Simulation summary

According to PET-MAD-S 1.6 (machine-learned potential), InTa₃ (P4/mmm) (+2.4% biaxial strain in the (100) plane, other dimensions held) has a strain energy per atom of 20.40 meV atom⁻¹ and an average in-plane normal stress (+ tensile, − compressive) of 6.831 GPa.

According to DFT (PBEsol), AgAuAl2O4 (P-6m2) (+1% uniaxial strain along [0001]) has a strain energy per atom of 1.470 meV atom⁻¹ and a σ_uniaxial (tensile > 0) of 4.492 GPa.

According to PET-OMat-S (machine-learned potential), SrLa2SnO6 (R-3) (-3% uniaxial strain along [11-20]) has a strain energy per atom of 6.259 meV atom⁻¹ and a σ_uniaxial (tensile > 0) of -4.045 GPa.

At the PET-OMat-S (machine-learned potential) level, Ge₃Si₂C (P3m1) (+1.6% biaxial strain in the (11-20) plane) shows a strain energy per atom of 5.317 meV atom⁻¹ and an average in-plane normal stress (+ tensile, − compressive) of 2.791 GPa.